Calculated properties

## InH2(NH2)(g) dissociating to InH2(g) and NH2(g)
CCSD(T)//ωB97X-D3(BJ) results
remark: not checked against measurements
bond cleavage energy at 0 K: 3.32 eV

## bare amorphous HfO2, MoCl5 adsorbed on a full inhibitor layer of aniline (bound by aniline → C6H6N* + H*; 1.7 per nm²), 1.19 nm² cell, gas at 10 Pa
transition-state theory on optB88-vdW//r2SCAN+rVV10 results
remark: not checked against measurements; one patch of a glass that a learned potential made; with estimated vibrations
log10 θeq of the intact molecule at 400 °C, neglecting reactions: 0.0

## polar orthorhombic (Pca21) ZrO2 with Ge on 6.25% of the cation sites and uncompensated vacancies on 1.56% of the O sites, stress-free, one quasi-random Zr30Ge2O63 cell, uniform polarization reversal with the polar and spacer layers swapping roles
r2SCAN+rVV10 results
remark: not checked against measurements
polarization reversal barrier: 32.6 meV per formula unit
E_reversed − E_initial (dopants fixed in place): 18.8 meV per formula unit
ferroelectric polarization Ps along c, half of the total reversal 2P_s: 43.8 μC/cm²

## cubic GaAs, Vac_As-Vac_Ga complex, charge -1, spin 1/2, about Cs symmetry, nucleus: Ga with 4 As at 2.45 to 2.47 Å, 4.07 Å from the atom with the most spin
PBEsol on HSE06 geometries results
remark: this charge is never the stable one; the isotropic part lacks core polarization
A_iso(⁶⁹Ga): 73.4 MHz
anisotropic part (A∥ − a_iso)/2 of the ⁶⁹Ga hyperfine interaction: 4.48 MHz

## C at the symmetric Σ11 (113)[1-10] tilt GB in face-centered cubic Ir, interstitial solute, 8.16×10¹⁴ atoms/cm²
r²SCAN results
shortest C-Ir contact: 1.96 Å
Bader partial charge on the C solute: -0.57 e
increase in normal expansion over the pure, solute-free grain boundary: 0.57 Å

## polar orthorhombic (Pca21) Hf0.5Zr0.5O2 with Eu on 18.8% of the cation sites and compensating vacancies on 4.69% of the O sites, stress-free, one quasi-random Hf13Zr13Eu6O61 cell, single domain, axis 1 the long one and 3 along the polarization as counted from fluorite
HSE06 results
remark: not checked against measurements; the polar phase is strongly distorted; a more distorted form of the stress-free polar phase is lower
elastic stiffness C44: 64 GPa
elastic stiffness C55: 62 GPa
elastic stiffness C66: 77 GPa

## Ta(NMe2)5 adsorbed on hydroxylated rutile SnO2(110), with 4.7 terminal OH and 4.7 bridging OH per nm², coverage 0.78 × 10¹⁴ cm⁻², molecular state
RPBE-D3//r2SCAN+rVV10 results
remark: not checked against measurements; the gap nearly closes, so it's sensitive to the cell and method; depends on the slab's thickness
E_ads (negative for stable adsorption): -0.96 eV

## rutile TiO2 (P4_2/mnm), Al_Ti defect, charge 0, spin 1/2, about C1 symmetry, nucleus: O with 3 Ti at 1.95 to 1.96 Å, 2.73 Å from the atom with the most spin, mean of 2 alike
HSE06 results
Np↑ − Np↓ in the atom's PAW sphere: 0.017 electrons

## 4H-SiC, Li_Si defect, Wyckoff 2a site, 4-fold coordinated by C, mean neighbour distance 1.88 Å
DD-RSH-CAM results
remark: a charge may not be stable
(−2/−3) charge transition level above the VBM: 2.23 eV
(−2/−3) charge transition level below the CBM: 1.11 eV

## w-AlN, Si_Al-Si_Al complex, minimum-energy configuration at every charge state
DD-r2SCAN results
remark: the pair may not be bound; not checked against measurements
(+2/0) charge transition level above the VBM: 5.44 eV
pressure coefficient of ε(+2/0) − EV: 21 meV/GPa
pressure coefficient of the (+2/0) transition level relative to the conduction band, as depth below the CBM: 22 meV/GPa

## non-crystalline In–Ga–Zn oxide with [In]:[Ga]:[Zn] = 1:3:2, H atom (neighbours Zn at 1.66 Å (which has 3 O), Zn at 1.67 Å (3 O); nearest O at 2.57 and 2.63 Å) at interstitial H (charge -1; as H on metal; nearest metals Zn at 1.7 Å, Zn at 1.7 Å, Ga at 2.8 Å, Ga at 3.0 Å and Ga at 3.4 Å)
LAK on r2SCAN geometries results
remark: such values missed their lab check, which had only other elements; a learned potential made the glass; usually not the lowest form at this charge
²H C_Q: 0.076 MHz
asymmetry parameter of the nuclear quadrupole interaction: 0.19

## elementary step Al(CH3)Cl2* + * → Al(CH3)Cl* + Cl* on Cu(111)
rev-vdW-DF2 results
length of the breaking Al-Cl bond in the transition state: 3.52 Å
magnitude of the imaginary frequency at the transition state in the rigid-slab approximation: 55 cm⁻¹
q_ads(TS), net Bader charge: -0.07 e
zero-point vibrational energy correction to the forward reaction barrier: -0.02 eV

## elementary step SiH3SiHSiH3* → SiH3SiH* + SiH3* on Ni-terminated δ-phase Ni2Si(100) (b < a < c setting)
RPBE//rev-vdW-DF2 results
remark: not checked against measurements; a bond is so stretched that an adsorbate may be little more than its pieces
ΔE_rxn (species adsorbed separately): -0.28 eV

## non-crystalline In–Ga–Zn oxide with [In]:[Ga]:[Zn] = 2:1:2, Zn atom (bonded to 4 O; 3.02 Å from the defect) at an O vacancy holding two H (charge 0; as two H on metals; the missing O was bonded to 2 In and 2 Zn; nearest metals In at 2.2 Å, In at 2.2 Å, Zn at 2.6 Å, Zn at 3.1 Å and In at 3.7 Å)
r²SCAN results
remark: not checked against measurements; a learned potential made the glass; with the core hole its sign may differ
initial-state Zn 1s core-level binding energy shift relative to the Zn average in the defect-free film: -0.23 eV
ΔEB(Zn 1s, initial state) with respect to the same site in the defect-free cell: 0.23 eV

## outward diffusion of F at the Al-terminated γ-TiAl(110) surface, indices of the four-atom cell, 1.5 F atoms/nm², from its most stable site 2.15 to 5 Å deep to that up to 2.15 Å deep
RPBE + harmonic transition-state theory on rescaled rev-vdW-DF2 geometries and vibrations results
remark: not checked against measurements
log₁₀ k (T = 200 °C, k in s⁻¹): 9.7
log₁₀ k (T = 300 °C, k in s⁻¹): 10.2
log₁₀ k (T = 400 °C, k in s⁻¹): 10.6

## bcc Mo(110)/C (3.6 atoms/nm²)/bcc Mo(110) interface, bottom layer named first, in-plane close-packed directions parallel
r²SCAN results
remark: an idealized interface
q_Bader(C), interlayer average: -1.54 e
shortest C-Mo contact: 2.00 Å

## wurtzite GaN, Ge_Ga-H_i complex, charge 0, Cs symmetry, local vibrational mode: the 3rd highest of 3
r²SCAN results
wave number within the harmonic approximation: 1272 cm⁻¹
wavenumber ν̃ in the harmonic approximation for ²H on the defect's H site: 936 cm⁻¹

## Cl at the (10-11)[1-210] symmetric tilt grain boundary in hcp Ru, most stable site, one solute atom per 0.66 nm²
r²SCAN results
shortest Cl–Ru interatomic distance involving the solute: 2.31 Å
net atomic charge of the Cl solute (Bader): -0.52 e
Voronoi cell volume of the Cl solute: 13.6 Å³

## bare CoSi2(111) slab whose topmost trilayer is Si–Co–Si, surface Si atom (bonded to H, 3 Co and 3 Si, and to Si of the adsorbate; 0.1 Å below the adsorbate-free surface's top heavy atom) beside reacted SiHCl3 (split into Cl2Si (on Co and Si), H (on Si) and Cl (on Co and Si)), surface coverage 0.91 nm⁻²
r2SCAN ΔSCF on r2SCAN+rVV10 geometries results
remark: its lab check passed, but had no case like this; other products may be lower
Fermi-referenced Si 2p3/2 XPS binding energy calibrated to a single measured peak: 99.44 eV
Si 2p3/2 binding energy shift relative to the substrate peak: 0.05 eV
Si 2p3/2 CLS in the initial-state approximation, relative to the substrate peak: -0.01 eV
final-state contribution to the Si 2p3/2 core-level shift relative to the substrate peak: 0.06 eV

## exchange reaction NbF5(g) + Al(CH3)2Cl(g) → NbClF4(g) + Al(CH3)2F(g)
PBE0-D3(BJ)//ωB97X-D3(BJ) results
remark: not checked against measurements
H(products) − H(reactants) at 298 K: 6.2 kJ/mol

## gas-phase dissociation InCl(NMe2)2 → InCl(NMe2) + NMe2
B2GP-PLYP-D3(BJ)//ωB97X-D3(BJ) results
remark: not checked against measurements
bond cleavage energy at 0 K: 2.20 eV

## aqueous-phase reaction between CH3C(O)OOH and SiH(OH)(SiH3)2 forming CH3COOH and SiH(OH)(SiH3)(OSiH3), purely implicit solvation in pure water, undissociated molecules at 1 M
ωB97M-V/SMD//B3LYP-D4 results
remark: checked against only a few measurements
Gibbs free energy of reaction at 25 °C: -530.8 kJ/mol
electronic energy of reaction: -539.5 kJ/mol

## a-InGaO (In:Ga = 3:1), O atom (bonded to 2 In and 1 Ga; 2.67 Å from the defect) at an O vacancy holding one H (charge -1; as H on metal; the missing O was bonded to 3 In and 1 Ga; nearest metals Ga at 1.3 Å, In at 1.7 Å, In at 2.6 Å, In at 2.6 Å and In at 3.7 Å)
HSE06 on r2SCAN geometries results
remark: such values missed their lab check; a learned potential made the glass; metals trap two of the electrons, and in HSE06 such forms are almost never as stable as charge +1
¹⁷O NMR quadrupolar coupling parameter C_Q: 5.79 MHz

## hexagonal ZrP, geometry optimized at the r²SCAN level
LAK results
product of bulk resistivity and electron mean free path for current along a, with constant mean free path: 21.0 ×10⁻¹⁶ Ω m²
ρ₀λ product along c (constant mean free path approximation): 38.1 ×10⁻¹⁶ Ω m²
resistivity times electron mean free path (same λ for all states, from the directional mean of the conductivity): 24.7 ×10⁻¹⁶ Ω m²

## N-terminated (10-11) surface of ε-phase TaN with a layer of adsorbed I atoms, lateral cell area: 1.12 nm²
rev-vdW-DF2 results
work function of the adsorbate-covered surface at 3.6 per nm²: 4.33 eV
mean Bader charge per adsorbate at 3.6 per nm²: -0.47 e
work function of the adsorbate-covered surface at 4.5 per nm²: 4.66 eV
mean Bader charge per adsorbate at 4.5 per nm²: -0.44 e
work function of the adsorbate-covered surface at 5.4 per nm²: 4.75 eV
mean Bader charge per adsorbate at 5.4 per nm²: -0.43 e

## α-cristobalite SiO2(101) slab with single (Q3) silanols at a coverage of 4.9 nm⁻², F atom (bonded to Zr; one of 4 alike) of intact adsorbed ZrF4, surface coverage 0.61 nm⁻²
r2SCAN ΔSCF on r2SCAN+rVV10 geometries results
remark: its lab check passed, but had no case like this
F 1s XPS binding energy referred to the vacuum level of the surface before adsorption and calibrated to a single measured peak: 690.93 eV

## 3-layer stack of GaSe in AbbA BccB AbbA stacking, stacking sequence read from the bottom up, capital letters denote anions
LDA results
remark: not checked against measurements
vdW gap d_vdW between layers 1 and 2 from the bottom (atomic plane to atomic plane): 3.096 Å
vdW gap d_vdW between layers 2 and 3 from the bottom (atomic plane to atomic plane): 3.096 Å

## amorphous In2O3 (a-In2O3), O atom (bonded to 4 In; 3.89 Å from the defect) at an O vacancy holding two H (charge +2; as one H on metal and a hydroxyl; the missing O was bonded to 4 In; nearest metals In at 2.1 Å, In at 2.5 Å, In at 2.8 Å, In at 2.9 Å and In at 3.5 Å)
LAK on r2SCAN geometries results
remark: such values missed their lab check; a learned potential made the glass
¹⁷O NMR quadrupolar coupling parameter C_Q: 3.36 MHz

## TiN(111), with a full layer of NH in the places of the next N, band of the skeletal bend at NH bonded to three Ti (mixed with the antisymmetric Ti-N stretch of NH bonded to three Ti; Ti-N stretch of NH bonded to three Ti; 21 modes per cell), A_cell = 0.9 nm²
r2SCAN+rVV10 results
remark: an idealized termination; less sure, as it couples to atoms that were held
participation of the named motion in the band: 64 %

## the reaction AlH2(Me-amd)* → AlH(Me-amd)* + H* on Al/Ni-terminated NiAl(110), Me-amd: N,N'-dimethylacetamidinate
harmonic transition-state theory on optB88-vdW//rev-vdW-DF2 results
remark: the same calculation in rev-vdW-DF2 missed its lab check on barriers
log10 of the forward rate coefficient in s⁻¹ at 200 °C: 12.6
log10 of the forward rate coefficient in s⁻¹ at 300 °C: 12.6
log10 of the forward rate coefficient in s⁻¹ at 400 °C: 12.7
log₁₀(k_−1/s⁻¹), reverse step, per site with θ = 1 for each reacting adsorbate, T = 300 °C: 11.3
log10 of the probability of reaction per surface impingement from the gas at 300 °C: 0.0

## non-crystalline In–Ga–Zn oxide with [In]:[Ga]:[Zn] = 3:1:1, Ga atom (bonded to 5 O; 3.23 Å from the defect) at an O vacancy holding one H (charge -1; as H on metal; the missing O was bonded to 2 In and 2 Zn; nearest metals Ga at 1.6 Å, In at 1.6 Å, Zn at 2.1 Å, Ga at 3.2 Å and Zn at 3.4 Å)
r²SCAN results
remark: not checked against measurements; a learned potential made the glass; it may ionize in a larger cell; metals trap two of the electrons, and in HSE06 such forms are almost never as stable as charge +1; without the cell's charged background, about 0.2 eV higher per unit of positive charge; with the core hole its sign may differ
initial-state Ga 1s core-level binding energy shift relative to the Ga average in the defect-free film: 0.26 eV
ΔEB(Ga 1s, initial state) with respect to the same site in the defect-free cell: 0.02 eV

## one Ag atom on free-standing monolayer 1H-MoS2 with O in place of both S atoms of one column
HSE06+rVV10 on r2SCAN+rVV10 geometries results
remark: the same calculation in r2SCAN+rVV10 missed its lab check
binding energy at the global-minimum site with respect to the free atom, positive if bound: 0.72 eV
saddle-point energy for passing through, measured from the free-atom limit: 4.81 eV
most favourable site energy, adatom on the perfect sheet taken as zero: 0.00 eV
transition-state energy of through-layer migration, adatom on the pristine layer as reference: 5.53 eV